First-principles data

DyAl3 (Pm-3m), (111) surface, 9.7 Å film by SevenNet-l3i5 (machine-learned potential) -> surface energy σ 0.93 J/m²
U2SbN2 (I4/mmm), (101) surface, 10.9 Å film by PBEsol -> surface energy σ 1.48 J/m²
SrNiCuSi (R3m), (11-20) surface plane, 6.1 Å thick film by optPBE-vdW (remark: doubtful: it includes the strain energy of another functional's geometry) -> surface energy σ 1.14 J/m²
AuCu3-type YbIn3, (111) surface plane, 7.9 Å thick film by PBEsol -> surface energy σ 0.83 J/m²
CsAuSe3 (C2/c), (110) surface plane, 11.0 Å thick film by PBEsol+D3(BJ) (remark: doubtful: it includes the strain energy of another functional's geometry) -> surface energy σ 0.32 J/m²
HfInSe2 (R3m), (11-20) surface plane, 7.2 Å thick film by LDA -> surface energy σ 0.81 J/m²
Ti2IrRh (Cmcm), (001) surface plane, 8.5 Å thick film by BEEF-vdW (remark: doubtful: it includes the strain energy of another functional's geometry) -> surface energy σ 2.12 J/m²
HfNb2MoC4 (C2/m), (010) surface plane, 6.3 Å thick film by r2SCAN -> surface energy σ 3.05 J/m²
Au3In2Bi (Cmcm), (010) surface plane, 11.5 Å thick film by HSE06 (remark: doubtful: it includes the strain energy of another functional's geometry) -> surface energy σ 0.64 J/m²
Ti2PBi (P63/mmc), (11-20) surface, 9.1 Å film by PBEsol -> surface energy σ 1.63 J/m²
alpha-TeO2 (P41212), (100) surface plane, 9.7 Å thick film by MACE-MPA-0 (machine-learned potential) -> surface energy σ 0.37 J/m²
hexagonal Tb2O3, (0001) surface plane, 11.5 Å thick film by PBEsol -> surface energy σ 0.88 J/m²
Ba3Mg2 (P4/mmm), (110) surface plane, 9.1 Å thick film by PET-OMAD-S (machine-learned potential) -> surface energy σ 0.30 J/m²
Ag8Ge (I4/mmm), (100) surface plane, 17.2 Å thick film by PET-OMat-S (machine-learned potential) -> surface energy σ 0.83 J/m²
full-Heusler TiFe2Si, (110) surface plane, 4.0 Å thick film by r2SCAN+SOC (remark: doubtful) -> surface energy σ 2.44 J/m²
CaRuGa2 (R-3m), (11-20) surface plane, 4.2 Å thick film by PBEsol -> surface energy σ 1.11 J/m²
ZrAl2Si (I4/mmm), (100) surface plane, 9.6 Å thick film by MS-PBEl -> surface energy σ 1.58 J/m²
Hf4C3 (R-3m), (11-20) surface plane, 4.9 Å thick film by LDA (remark: doubtful: it includes the strain energy of another functional's geometry) -> surface energy σ 3.49 J/m²
MoRu4Al3 (I4/mmm), (100) surface plane, 6.4 Å thick film by MACE-MPA-0 (machine-learned potential) -> surface energy σ 2.41 J/m²
La4Pd2Ag5 (P2/m), (100) surface plane, 14.8 Å thick film by HSE06 (remark: doubtful: it includes the strain energy of another functional's geometry) -> surface energy σ 0.85 J/m²
Co2Pd2Ni (R3m), (11-20) surface, 6.5 Å film by HSE06 (remark: doubtful: it includes the strain energy of another functional's geometry) -> surface energy σ 1.24 J/m²
SrHfPd2 (P4/mmm), (110) surface plane, 7.2 Å thick film by optB88-vdW (remark: doubtful: it includes the strain energy of another functional's geometry) -> surface energy σ 1.07 J/m²
RuRhCo (I4mm), (110) surface plane, 9.3 Å thick film by PET-OMat-S (machine-learned potential) -> surface energy σ 2.55 J/m²
MgPd6Ga8 (R-3), (10-11) surface, 11.8 Å film by rev-vdW-DF2 (remark: doubtful: it includes the strain energy of another functional's geometry) -> surface energy σ 1.30 J/m²